| Formula | Space group | System | Functional | Remark | Result |
|---|---|---|---|---|---|
| LaBaSi<sub>2</sub> | Cmcm, orthorhombic | - | TASK | - | DOS near E<sub>F</sub> (about ±0.2 eV) 0.589 states/eV per atom |
| BiSn<sub>2</sub>Cu<sub>3</sub> | P6<sub>3</sub>/mmc, hexagonal | (10-10) surface plane, 10.9 Å thick | PBEsol | doubtful | DOS near E<sub>F</sub> (about ±0.2 eV) 0.368 states/eV per atom |
| SnErGe | Cmcm, orthorhombic | - | r²SCAN+SOC | - | DOS near E<sub>F</sub> (about ±0.2 eV) 1.191 states/eV per atom; largest local magnetic moment (spin contribution) 2.787 μ_B; maximum absolute local orbital moment 1.076 μ_B |
| Cu<sub>7</sub>Ag<sub>2</sub> | Immm, orthorhombic | (110) surface plane, 6.3 Å thick | PBEsol | doubtful | DOS near E<sub>F</sub> (about ±0.2 eV) 0.304 states/eV per atom |
| Rh<sub>2</sub>TbB<sub>2</sub>C | I4/mmm, tetragonal | - | PBEsol | - | DOS near E<sub>F</sub> (about ±0.2 eV) 1.248 states/eV per atom; spin polarisation of the electronic states near the Fermi level -74.99 %; largest local magnetic moment (spin contribution) 5.891 μ_B |
| Ag2Cu3 | R-3m | - | HSE06 | - | DOS near E<sub>F</sub> (about ±0.2 eV) 0.234 states/eV per atom |
| IrCo | R-3m | (10-11) surface, 6.8 Å film | r2SCAN | doubtful: this method may have relaxed the cell to another structure than the given one | DOS near E<sub>F</sub> (about ±0.2 eV) 0.936 states/eV per atom; spin polarisation of the electronic states near the Fermi level -19.22 %; largest local magnetic moment (spin contribution) 2.180 μ_B |
| SnNiSb<sub>2</sub> | P3m1, trigonal | (11-20) surface plane, 8.2 Å thick | BLYP | - | DOS near E<sub>F</sub> (about ±0.2 eV) 0.554 states/eV per atom |
| MoZr<sub>2</sub>B<sub>6</sub> | P6/mmm, hexagonal | (10-10) surface plane, 18.6 Å thick | r2SCAN | - | DOS near E<sub>F</sub> (about ±0.2 eV) 0.389 states/eV per atom |
| AlNiPt<sub>2</sub>Co<sub>2</sub> | - | (110) thin film, approximately 8 Å thick, with Ti on the outermost Al sites | PBEsol | - | DOS near E<sub>F</sub> (about ±0.2 eV) 1.050 states/eV per atom; spin polarisation of the electronic states near the Fermi level -34.35 %; largest local magnetic moment (spin contribution) 2.054 μ_B |
| Pd8Au | I4/mmm | (100) surface, 16.5 Å film | WC | - | DOS near E<sub>F</sub> (about ±0.2 eV) 2.091 states/eV per atom |
| AgPtY | - | (010) thin film, ca. 14 Å thick, in the ordered crystal's own setting | PBEsol+U | - | DOS near E<sub>F</sub> (about ±0.2 eV) 0.480 states/eV per atom |
| Ag<sub>2</sub>Mg<sub>4</sub>Ca | P4<sub>2</sub>/mnm, tetragonal | (001) surface plane, 6.8 Å thick | LDA | doubtful | DOS near E<sub>F</sub> (about ±0.2 eV) 0.523 states/eV per atom |
| Ni<sub>2</sub>PtRu<sub>3</sub> | Pmma, orthorhombic | (100) surface plane, 7.4 Å thick | HSE06 | - | DOS near E<sub>F</sub> (about ±0.2 eV) 0.851 states/eV per atom |
| Ga<sub>2</sub>Mn<sub>2</sub>Ge | P-3m1, trigonal | (10-10) surface plane, 10.6 Å thick | PBEsol | - | DOS near E<sub>F</sub> (about ±0.2 eV) 0.579 states/eV per atom; spin polarisation of the electronic states near the Fermi level 18.28 %; largest local magnetic moment (spin contribution) 3.124 μ_B |
| L12 Pd<sub>3</sub>Y | Pm-3m, cubic | (111) surface plane, 9.4 Å thick | PBEsol | - | DOS near E<sub>F</sub> (about ±0.2 eV) 0.506 states/eV per atom |
| Co<sub>2</sub>La<sub>2</sub>Mg | P4/mbm, tetragonal | (100) surface plane, 10.9 Å thick | PBEsol | - | DOS near E<sub>F</sub> (about ±0.2 eV) 0.755 states/eV per atom |
| PdRh | - | (0001) thin film, t<sub>film</sub> ≈ 9 Å, surface ∥ parent {0001}_hex, Au replacing the outermost Pd | PBEsol | - | DOS near E<sub>F</sub> (about ±0.2 eV) 1.213 states/eV per atom |
| LaMg<sub>3</sub>Ca<sub>2</sub> | P4/mmm, tetragonal | (101) surface plane, 11.1 Å thick | MS-PBEl | - | DOS near E<sub>F</sub> (about ±0.2 eV) 1.027 states/eV per atom |
| Ti2Co7 | Fmmm | (001) surface, 11.6 Å film | r2SCAN | doubtful | DOS near E<sub>F</sub> (about ±0.2 eV) 0.974 states/eV per atom; spin polarisation of the electronic states near the Fermi level -46.87 %; largest local magnetic moment (spin contribution) 1.895 μ_B |
| BiCs<sub>2</sub>F<sub>6</sub> | Fm-3m, cubic | - | LDA | doubtful: the average over energy may be far from the value at the Fermi level itself, and can even change the other way | DOS near E<sub>F</sub> (about ±0.2 eV) 0.543 states/eV per atom |
| MoCo2Ni | I-4m2 | - | optB86b-vdW | - | DOS near E<sub>F</sub> (about ±0.2 eV) 1.234 states/eV per atom; average electron speed at the Fermi level 1.923 10⁵ m/s; spin polarisation of the electronic states near the Fermi level -41.54 %; largest local magnetic moment (spin contribution) 0.736 μ_B |
| SnY<sub>5</sub>S<sub>4</sub> | I4/m, tetragonal | (110) surface plane, 12.5 Å thick | PBEsol | - | DOS near E<sub>F</sub> (about ±0.2 eV) 0.400 states/eV per atom |
| AlAg<sub>3</sub> | - | (11-20) thin film, approximately 9 Å thick, with Zn on the outermost Ag sites | HSE06 | doubtful | DOS near E<sub>F</sub> (about ±0.2 eV) 0.168 states/eV per atom |